formula & system & method & remark & result \\
\hline
thermal atomic layer deposition of copper on Cu(111) from copper acetylacetonate (Cu(acac)2) and Al(CH$_{3}$)$_{3}$ & doses: 10 Pa for 2 s then 100 Pa for 10 s, with 5 s purges, acac: acetylacetonate & a mean-field microkinetic model on r²SCAN+rVV10//rev-vdW-DF2 (worse than guessing on published processes) & this model missed its lab check; the precursor already loosens a ligand as it lands; the model has no sink for the precursor's carbon, so any that stays limits growth; growth, off the film's composition, with solid Al2O3 favoured; the co-reactant alone keeps depositing its own metal & net per-cycle Cu growth at 300 °C 0.91 atoms/nm² \\
thermal ALD of CuAl2 on Al-terminated θ-CuAl2(001) from Cu(acac)2, then Al(CH3)3, then H2 & doses: 10 Pa for 2 s then 100 Pa for 10 s then 100 Pa for 10 s, with 5 s purges, acac: acetylacetonate & a mean-field microkinetic model on r²SCAN+rVV10//rev-vdW-DF2 (worse than guessing on published processes) & this model missed its lab check; the precursor already loosens a ligand as it lands; the model has no sink for the precursor's carbon, so any that stays limits growth; saturation is unsure, as dense layers rebuild the surface; the cycles deposit an excess of the co-reactant's metal, with solid Al2O3 favoured; the co-reactant alone keeps depositing its own metal & net per-cycle Cu growth at 400 °C 0.00 atoms/nm² \\